(110)-oriented Ag3 Ga2 Sr1 surface (No. 12), slab thickness = 4.1 Å | r²SCAN+D4 | N(E) within ~0.2 eV of E_F: 0.559 states/eV per atom
PtNi2CuAl2 (P4mm), (110) surface, 8.2 Å film | WC | N(E) within ~0.2 eV of E_F: 0.530 states/eV per atom
(100)-oriented D022 NbAl3 surface, slab thickness = 9.6 Å | TM | N(E) within ~0.2 eV of E_F: 0.451 states/eV per atom
(11-20)-oriented Co3 Cu3 Ni1 surface (No. 160), slab thickness = 4.9 Å | DFT (PBEsol) | N(E) within ~0.2 eV of E_F: 1.054 states/eV per atom | maximum site-projected spin moment: 1.890 μ_B
(010)-oriented Ca1 N6 Zr5 surface (No. 12), slab thickness = 4.9 Å | hybrid DFT (HSE06) (remark: doubtful) | N(E) within ~0.2 eV of E_F: 0.216 states/eV per atom
Pd1 Te4 V1 (No. 8) | MS0 | N(E) within ~0.2 eV of E_F: 0.413 states/eV per atom | spin polarization ratio near the Fermi energy: 2.97 % | maximum site-projected spin moment: 1.458 μ_B
(101)-oriented Al5 Mg1 Sc4 surface (No. 123), slab thickness = 6.2 Å | SOGGA | N(E) within ~0.2 eV of E_F: 0.945 states/eV per atom
(100)-oriented Al1 Au1 Ca1 Mg1 surface (No. 12), slab thickness = 10.3 Å | HSE12s (remark: doubtful) | N(E) within ~0.2 eV of E_F: 0.309 states/eV per atom